First-principles data

[optB88-vdW//rev-vdW-DF2] Al/Rh-terminated RhAl(110): AlH(N(CH₃)₃)* -> AlH* + N(CH₃)₃* (remark: this method puts whole depositions too far uphill): reaction energy (each species adsorbed separately) = 0.14 eV
[r2SCAN+rVV10] hydroxylated β-Ga₂O₃(010) with 5.8 terminal and 5.8 bridging OH/nm², reaction O-H* + (O)2GaEt* → (O)3Ga* + C2H6 (later ligand exchange; following O-H* + GaEt3 → O-GaEt2* + C2H6 and then O-H* + O-GaEt2* → (O)2GaEt* + C2H6; the grafted Ga is bonded to two O and two OH of the surface), surface cell area 1.37 nm² (remark: not checked against measurements): reaction energy (to the separated products) = 0.63 eV, reaction energy (to the adsorbed products, before desorption) = 0.24 eV, desorption energy of the gaseous product = 0.40 eV
[r2SCAN+rVV10//rev-vdW-DF2] reaction Mo(CH2CHCH2)Cp(CO)2* + O* → Mo(CH2CHCH2)(CO)2* + cyclo[CH(O)CHCHCHCH]* on Mo(321) (remark: this method puts whole depositions too far uphill): reaction energy (each species adsorbed separately) = 0.33 eV
[r2SCAN+rVV10//rev-vdW-DF2] the reaction SiF3* → SiF2* + F* on Ir(211) (remark: not checked against measurements): reaction energy (each species adsorbed separately) = 0.38 eV
[optB88-vdW//rev-vdW-DF2] H abstraction from adsorbed cyclo[CH₂CH₂CH₂CH₂CH₂] giving adsorbed cyclo[CH₂CH₂CH₂CH₂CH] and adsorbed H on Ru/Si-terminated CsCl-type RuSi(110) (remark: not checked against measurements): reaction energy (each species adsorbed separately) = 0.53 eV
[RPBE//r2SCAN+rVV10] otherwise clean Ge(001)-2×1, strained by +1.5% in its plane, reaction BH2* → BH* + H* (decomposition of an adsorbed fragment; the group's H moves to a surface Ge atom that is three or more bonds from its site, and its B atom bonds to a surface Ge atom that is bonded to its site) at the two atoms of one dimer (Ge-BH2 and Ge-H), 2.64 nm² cell (remark: not checked against measurements; the surface rearranged as it relaxed): reaction energy = 0.63 eV, reaction energy (to the product, at the best site found) = 0.24 eV
[r2SCAN+rVV10//rev-vdW-DF2] *CH₃NC(CH₃)O → *CH₃C(O)NCH₂ + *H over Ru(0001) (remark: not checked against measurements): reaction energy (each species adsorbed separately) = -0.34 eV
[RPBE//rev-vdW-DF2] loss of one Cl atom from adsorbed SiCl₂OH to the surface, forming SiClOH* and Cl*, on Si-terminated MoSi₂(112) in the tetragonal phase (remark: not checked against measurements): reaction energy (each species adsorbed separately) = -0.43 eV
[optB88-vdW//rev-vdW-DF2] the reaction CH3C(CH2)NH2* → CH3C(CH)NH2* + H* on Rh(111) (remark: not checked against measurements): reaction energy (each species adsorbed separately) = -0.11 eV
[optB88-vdW//rev-vdW-DF2] the reaction RuH2(PF3)* → RuH(PF3)* + H* on Al-terminated RuAl(100) (remark: this method puts whole depositions too far uphill): reaction energy (each species adsorbed separately) = 0.71 eV
[rev-vdW-DF2] SiH₃* dissociation to SiH₂* + H* on the NiSi(111) surface exposing both Ni and Si (remark: not checked against measurements): reaction energy (each species adsorbed separately) = -0.44 eV
[rev-vdW-DF2//r2SCAN+rVV10] chlorinated α-Al₂O₃(0001) surface with 5.1 terminal Cl/nm² and 5.1 bridging OH/nm², etch step *AlCl + HCl(g) → *AlCl-Cl + H (on 1 Cl) (HCl splitting its H-Cl bond), 1.37 nm² supercell (remark: not checked against measurements; other bonds change too; the product isn't quite the equation's): reaction energy (from the separated reactants to the product) = -0.19 eV
[rev-vdW-DF2 on r2SCAN+rVV10 geometries] GeS₂ (amorphous), reaction Ge-S + HF → Ge-F + H-S of one molecule with one Ge-S bond, one representative site, d(Ge–S) = 2.26 Å, ∠Ge–S–Ge = 82°, attacked Ge bound to 4 S, leaving S to 2 Ge (remark: the same calculation in r2SCAN+rVV10 missed its lab check on reaction energies; a learned potential made the glass): reaction energy (from the free gas and the empty glass, negative if favourable) = -0.06 eV
[rev-vdW-DF2] Cl atom transfer from adsorbed SiBr₂Cl₂ to the Si-terminated TaSi₂(10-12) surface, leaving SiBr₂Cl* (remark: not checked against measurements): reaction energy (each species adsorbed separately) = -1.22 eV
[r2SCAN+rVV10//rev-vdW-DF2] splitting of Ti(CH₃)F₃* into TiF₃* and CH₃* on Al-terminated γ-TiAl(110) (remark: this method puts whole depositions too far uphill; the energy of spin polarization is rev-vdW-DF2's; the slab's lower magnetic state isn't used): reaction energy (each species adsorbed separately) = 0.84 eV
[RPBE//r2SCAN+rVV10] monoclinic ZrO₂(-111) with a bridging hydroxyl coverage of 4.5 OH/nm², reaction OH* + aniline → NHPh* + H2O (surface group's replacement), surface cell area 1.33 nm² (remark: not checked against measurements; the product isn't quite the equation's): reaction energy (from the separated reactants to the separated products) = 0.86 eV, reaction energy (from the separated reactants to the adsorbed products, before desorption) = 0.28 eV, desorption energy of the gaseous product = 0.58 eV
[optB88-vdW//rev-vdW-DF2] the reaction Al(N(CH3)2)2* + CuCl* → Al(N(CH3)2)2Cl* + Cu* on Al-terminated θ-CuAl2(001) (remark: this method puts whole depositions too far uphill; the surface itself rearranges): reaction energy (each species adsorbed separately) = -0.48 eV
[r2SCAN+rVV10] amorphous SiO2 with 4.1 OH per nm², reaction [C2H3O2]* + Mo(NtBu)2(NMe2)2 → NMe2* + [C2H3O2]Mo(NtBu)2(NMe2) (Mo(NtBu)2(NMe2)2 = bis(tert-butylimido)bis(dimethylamido)molybdenum) at a full inhibitor layer of acetic acid (bound by AcOH + OH* → C2H3O2* + H2O; 3.4 per nm²), less one molecule per cell,, 1.45 nm² cell (remark: not checked against measurements; one patch of a glass that a learned potential made; the separated products may be too high; the slab has a lower form): reaction energy (from the separated reactants to the separated products) = -0.01 eV
[r2SCAN+rVV10//rev-vdW-DF2] the reaction SiBrCl2* → SiBrCl* + Cl* on Si-terminated C49-TiSi2(021) (axes a < c < b) (remark: not checked against measurements): reaction energy (each species adsorbed separately) = -0.69 eV
[optB88-vdW//r2SCAN+rVV10] W(110) (clean surface), reaction MoCl5 → MoCl4* + Cl* at a full inhibitor layer of pyridine (bound by pyridine → C5H4N* + ½ H2; 4.7 per nm²), 1.48 nm² surface unit cell (remark: not checked against measurements; the inhibitors move aside, over an unknown barrier): reaction energy (from the separated reactants to the adsorbed products) = -1.33 eV
[rev-vdW-DF2] the reaction SiClN(CH3)2* → SiN(CH3)2* + Cl* on Si-terminated NiSi2(111) (remark: not checked against measurements): reaction energy (each species adsorbed separately) = -0.19 eV
[RPBE//r2SCAN+rVV10] β-Si₃N₄(0001) (NH₂: 6.0 nm⁻², NH: 6.0 nm⁻²), etch step (*N)ZrF3 + HF(g) → *NH + ZrF4(g) (HF breaking the last Zr-N back bond; once the site has reacted with 2 HF; Zr in place of the reacting Si atom; the site also has a dative bond to *NH2), 1.50 nm² supercell (remark: not checked against measurements): reaction energy (from the separated reactants to the separated products) = -0.70 eV, reaction energy (from the separated reactants to the adsorbed products, before desorption) = -1.05 eV, desorption energy of the gaseous product = 0.34 eV
[rev-vdW-DF2] H atom transfer from adsorbed Ti(C₂H₅)F₃ to the Al-terminated Al₃Ti(110) surface, leaving Ti(C₂H₄)F₃* (remark: this method puts whole depositions too far uphill): reaction energy (each species adsorbed separately) = 0.43 eV
[optB88-vdW//rev-vdW-DF2] the reaction CH3NCH* → CH3N* + CH* on Al-terminated Al3Ta(110) (remark: not checked against measurements): reaction energy (each species adsorbed separately) = -0.72 eV
[rev-vdW-DF2//r2SCAN+rVV10] amorphous Ta₂O₅ surface bearing 4.7 OH groups per nm², reaction O-H* + Ru(C6H6)(chd) → O-Ru(C6H6)(chd·H)* (Ru(C6H6)(chd) = (benzene)(1,3-cyclohexadiene)ruthenium), 1.27 nm² surface unit cell (remark: not checked against measurements; one patch of a glass that a learned potential made; the path runs on past a lower product; the slab has a lower form): reaction energy (from the separated reactants to the adsorbed products) = -0.54 eV
[optB88-vdW//rev-vdW-DF2] AlH(CH₃)(a) → AlH(a) + CH₃(a), CoAl(110), Al/Co termination (remark: this method puts whole depositions too far uphill): reaction energy (each species adsorbed separately) = 0.70 eV
[r2SCAN+rVV10] non-crystalline SiOCN with 11 atom % H (represented by Si₄₀O₄₀N₁₈C₁₀H₁₄), reaction Si-O + H2 → Si-H + H-O of one molecule with one Si-O bond, search over bonds of this kind, lowest result (remark: this method missed its lab check on reaction energies; the glass is a bond-switching model): reaction energy (from the free gas and the empty glass, negative if favourable) = 0.03 eV
[HSE06-D3(BJ)//r2SCAN+rVV10] 2×1-reconstructed clean Si(001) surface at +1.5% biaxial in-plane strain, reaction Ge (adatom) + Si (top layer) → Ge (top layer) + Si (adatom) (an adatom's exchange into the top layer), surface cell area 2.44 nm² (remark: not checked against measurements; a bare dimer is flat rather than buckled in some state; its electronic state is in doubt; on this stretched face a flat dimer may be lower): reaction energy = 0.23 eV
[rev-vdW-DF2] the reaction CHCCCHCHC* → CCHCHCCC* + H* on Al/Ir-terminated IrAl(110) (remark: not checked against measurements): reaction energy (each species adsorbed separately) = -0.11 eV
[rev-vdW-DF2] reaction Ta((CH3)3CN)(NH3)* → Ta((CH3)3CNH)(NH2)* on N-terminated ε-TaN(10-11) (remark: this method puts whole depositions too far uphill): reaction energy (each species adsorbed separately) = -0.58 eV
[rev-vdW-DF2] the reaction SiH2CH3* → CH3* + SiH2* on Si-terminated TiSi(210) (axes b < c < a) (remark: not checked against measurements): reaction energy (each species adsorbed separately) = 0.59 eV
[optB88-vdW//r2SCAN+rVV10] bare Cu(111), reaction [C4H9S]* + TaCl5 → Cl* + [C4H9S]TaCl4 at a full inhibitor layer of butanethiol (bound by BuSH → C4H9S* + ½ H2; 6.1 per nm²), less one molecule per cell,, 1.48 nm² cell (remark: not checked against measurements): reaction energy (from the separated reactants to the separated products) = 0.24 eV